First-principles data

With r2SCAN+rVV10, we obtain for a MoSi₂(110)/Cu(111) junction, coincidence cell 3 a work of separation of 3.25 J/m², a shortest distance across of 2.32 Å and a contact potential of -0.749 eV.
With r2SCAN+rVV10 with HSE06 band edges, we obtain for the CrBr₃(0001)/Cs₂GeF₆(111) heterojunction a valence offset (film less substrate) of 2.28 eV and a conduction offset (film less substrate) of -3.51 eV.
Calculations on the PbTe(100)/Si₂CN₄(100) heterojunction with r2SCAN+rVV10 with HSE06 band edges yield a valence offset (film less substrate) of 2.52 eV and a conduction offset (film less substrate) of -2.87 eV.
Calculations on a ScGe₂(010)/CeO₂(110) junction with r2SCAN+rVV10 (remark: this method failed a lab check: work of separation) yield a work of separation of 2.78 J/m².